Computed values

formula & symmetry & theory & remark & result \\
\hline
Mn₃AsTe₄ & I4̄2m & HSE & not the ground state & mean density of states in a window of roughly ±0.2 eV centred on E_F 0.275 states/eV per atom; spin polarization near the Fermi level -99.33 %; highest spin moment of any atom 4.491 Bohr magnetons \\
Sc4In2GaN7 & R3m & GGA-PBEsol & - & cell volume per atom 11.3 Å^3/atom \\
Zn₂VO₄ (zinc vanadium oxide) & C2/m & MACE-MPA-0 (machine-learned potential) & - & cell volume per atom 12.0 Å^3/atom \\
Ag2CdGeSe2Te2 & Fmm2 & PET-MAD-S 1.6 (machine-learned potential) & - & shear modulus (VRH average) 13.68 GPa; E_Hill 37.34 GPa; Poisson's ratio (Hill) 0.365; longitudinal wave velocity of the polycrystalline aggregate 3.340 km s⁻¹; isotropic aggregate V_S 1.540 km s⁻¹; θ_D from the mean sound velocity 167.6 K \\
Sr₄GeTeI₂ & P2/m & r²SCAN-L & - & ΔE_f -1.50 eV atom⁻¹ \\
intermetallic Cu₃Al₅ & P2/m & HSE12s+SOC & - & theoretical bandgap 0.00 eV \\
Al3P2Sb & I-4m2 & LDA & - & theoretical bandgap 0.96 eV \\
Ge₃Pb₃C₂ & Pmm2 & PET-OMat-S (machine-learned potential) & - & ΔE_f 0.56 eV atom⁻¹ \\